Computed values

- amorphous InGaZnO<sub>4</sub> with a low mass density of 5.53 g cm⁻³, O atom (bonded to 2 Ga and 1 Zn; 2.91 Å from the defect) at an O vacancy (charge 0; the missing O was bonded to 1 In, 1 Ga and 1 Zn; nearest metals Zn at 1.4 Å, Ga at 1.7 Å, In at 1.9 Å, Zn at 2.8 Å and Zn at 3.4 Å): r2SCAN (remark: such values missed their lab check; a learned potential made the glass) quadrupole coupling C_Q of ¹⁷O 5.70 MHz, field-gradient asymmetry η 0.32
- In-Ga-Zn oxide (amorphous, 3:1:2 metal atomic ratio), O atom (of a hydroxyl; neighbours Ga at 1.92 Å (which has 5 O), Zn at 2.07 Å (4 O), In at 2.52 Å (5 O); H at 0.992 Å; 0.99 Å from the defect) at interstitial H (charge +1; as a hydroxyl; nearest metals Zn at 2.3 Å, Ga at 2.4 Å, Zn at 2.7 Å, In at 2.8 Å and Ga at 2.9 Å): LAK on r²SCAN geometries (remark: such values missed their lab check; a learned potential made the glass) quadrupole coupling C_Q of ¹⁷O -5.37 MHz, field-gradient asymmetry η 0.51